Calculated properties

## SbEt3 adsorbed on α-cristobalite SiO2(101) with 4.9 single silanols per nm², adsorbed as the whole molecule, 0.61 per square nanometre
rev-vdW-DF2//r2SCAN+rVV10 results
remark: the same calculation in r2SCAN+rVV10 missed its lab check
ΔE_ads (negative means binding): -0.59 eV